Calculated properties

When an intermediate of the gas-phase ligand exchange TaCp(CO)4 + AlCl3 → TaCl(CO)4 + AlCpCl2 (singlet, with both the old and the new bonds) is calculated with ωB97X-D3(BJ), the r(Ta–C) of the scissile bond is 2.70 Å, the Ta-C MBO (bond broken on reaction) is 0.48, the r(Al–Cl) of the scissile bond is 2.19 Å, the Al-Cl MBO (bond broken on reaction) is 0.88, the Ta–Cl distance (bond formed in the reaction) is 2.60 Å and the Mayer bond order of the new Ta–Cl bond made by the reaction is 0.41.
We ran ωB97X-D3(BJ) on the gas-phase ligand exchange TaCl5 + Ga(CH3)3 → Ta(CH3)Cl4 + Ga(CH3)2Cl and found that its r_Ta–C (new bond in product 1) is 2.13 Å, its Mayer's bond order for the new tantalum-carbon bond in the first-listed product is 1.11, its q_Hirshfeld(Ta) in product 1 is 0.63 e, its r(Ga–Cl) for the bond formed in the second product is 2.17 Å, its Mayer bond order (MBO) of the newly formed Ga–Cl bond in the second product is 1.04 and its Ga Hirshfeld charge (product 2) is 0.53 e.